Compound	Space group	Case	Theory	Result
NbMoCN	P6_3mc, #186	-	PET-MAD-S 1.6 (machine-learned potential)	elastic constant C44 187.7 GPa
HfZr3O8	Amm2, #38	zirconium-site scandium (site 1 of 2), 1 of 6 replaced	MACE-MPA-0 (machine-learned potential)	substitution energy 1.63 eV
rutile HfO2(0 0 1)	-	8.0-Å-thick slab	DFT-LDA	ionization potential 5.49 eV
Ga2AsSb	P3m1	Te substituting for Sb, 1 in 9	r2SCAN meta-GGA	lattice constant a 4.182 Å; lattice constant c 6.872 Å; mean distance from the doped site to its 4 nearest neighbours 2.724 Å; change in volume per atom 0.626 %